## Ge2Sc2Te5 [P-3m1, #164]
LDA results
direction-averaged hole mass m_h (harmonic mean): 0.840 m0

## NiCoSi4 [C2/m, #12], uniaxial strain ∥ [001]: +3%
GGA-PBE results
lattice constant a: 12.57 Å
unit-cell parameter b: 3.766 Å
lattice constant c: 6.808 Å
theoretical density: 4.809 g/cm³
mean NN distance: 2.327 Å
minimum distance from Si to its nearest neighbors: 2.321 Å

## Ti2PbSrO6 [Pmm2, #25]
GGA-PBEsol results
wavenumber of the lowest-lying optical phonon at the Brillouin zone centre (negative if imaginary): 59.36 cm-1
⟨ε_∞⟩: 6.707
zero-frequency electronic refractive index (directional average): 2.590
experiment: Pb0.5Sr0.5TiO3 (alloy): refractive index = 2.27 (film, at 532 nm)

## antiperovskite Fe3MnN
LDA results
calculated bandgap: 0.00 eV

## cubic zinc(II) sulfide
GW (G0W0@PBE) results
calculated bandgap: 3.48 eV
experiment: band gap = 3.8 eV (zincblende, direct)

## Ti2CaBaO6 [P4/mmm, #123], uniaxial strain ∥ [001]: -2%
r²SCAN+SOC results
V/N: 12.0 Å³/atom

## PtPdSi2 [P2_1/m, #11]
GGA-PBE results
enthalpy of formation: -0.61 eV per atom

## ZnMgSe2 [R3m, #160], uniaxial strain ∥ [0001]: +1.5%
GGA-PBEsol results
strain energy per atom: 1.253 meV atom⁻¹
uniaxial stress (+ tensile, − compressive): 1.169 GPa

## NiPdCo6 [Pm, #6]
GGA-PBEsol results
lattice constant a: 4.333 Å
unit-cell parameter b: 2.501 Å
lattice constant c: 8.237 Å
theoretical density: 9.796 g/cm³
mean NN distance: 2.441 Å
conventional-cell β: 99.89 °

## Ga2AlIn3P3As3 [P31m, #157]
GGA-PBE results
V/N: 25.0 Å³/atom

## Ga3In5Se5S3 [Pm, #6], +2% (001) biaxial strain
PBE+D3(BJ) results
strain energy per atom: 5.489 meV atom⁻¹
mean in-plane stress σ_∥ (positive = tensile): 1.659 GPa

## Zr2CaSrO6 [P4/mmm, #123]
GGA-PBEsol results
enthalpy of formation: -3.28 eV per atom